{"formula": "zinc oxide ZnO", "case": "rhodium dopant on a zinc site (Rh_Zn), charge +2, spin 1/2, about Cs symmetry, nucleus: Zn with 4 O at 1.94 to 2.00 Å, 3.4 Å from the atom with the most spin, mean of 2 alike", "xc": "r2SCAN on HSE06 geometries", "⁶⁷Zn quadrupolar coupling constant C_Q [MHz]": 17.9, "Voronoi spin population of the atom [electrons]": 0.013}
{"formula": "gallium nitride GaN", "case": "zinc–calcium complex (Zn_Ga–Ca_Ga), charge -1, spin 1/2, about Cs symmetry, nucleus: Zn with 4 N at 2.00 to 2.03 Å, part of the defect, 2.03 Å from the atom with the most spin", "xc": "PBEsol on HSE06 geometries", "⁶⁷Zn quadrupolar coupling constant C_Q [MHz]": 9.74, "Voronoi spin population of the atom [electrons]": 0.033}
{"formula": "indium gallium zinc oxide InGaZnO4", "sg": "P2/m", "case": "zinc–tin complex (Zn_Ga–Sn_Ga), Ga and Zn ordered in rows, charge +1, spin 1/2, about C1 symmetry, nucleus: Zn with 4 O at 1.93 to 1.97 Å, 2.54 Å from the atom with the most spin", "xc": "HSE06", "⁶⁷Zn quadrupolar coupling constant C_Q [MHz]": -5.46, "asymmetry parameter of the electric-field-gradient (EFG) tensor": 0.51, "Voronoi spin population of the atom [electrons]": 0.010, "atomic s spin population ρ_s (PAW sphere) [electrons]": -0.004, "local p-channel spin population (PAW-sphere projection) [electrons]": -0.005, "d-orbital spin population in the atom's PAW sphere [electrons]": 0.020}
{"formula": "Si", "case": "chromium–zinc complex (Cr_i–Zn_Si), charge -1, spin 5/2, about C3v symmetry, nucleus: Zn with 4 Si at 2.28 to 2.45 Å and 1 Cr at 2.48 Å, part of the defect, 2.48 Å from the atom with the most spin", "xc": "PBEsol on HSE06 geometries", "⁶⁷Zn quadrupolar coupling constant C_Q [MHz]": -29.7, "Voronoi spin population of the atom [electrons]": 0.057}
{"formula": "monoclinic ZrO2", "sg": "P21/c", "case": "zinc dopant on a zirconium site (Zn_Zr), charge -1, spin 1/2, about C1 symmetry, nucleus: Zn with 3 O at 2.00 to 2.05 Å, part of the defect, 2.6 Å from the atom with the most spin", "xc": "HSE06", "remark": "this charge is never the stable one", "⁶⁷Zn quadrupolar coupling constant C_Q [MHz]": 22.6, "asymmetry parameter of the electric-field-gradient (EFG) tensor": 0.32, "Voronoi spin population of the atom [electrons]": 0.004, "atomic s spin population ρ_s (PAW sphere) [electrons]": -0.003, "local p-channel spin population (PAW-sphere projection) [electrons]": -0.002, "d-orbital spin population in the atom's PAW sphere [electrons]": 0.008}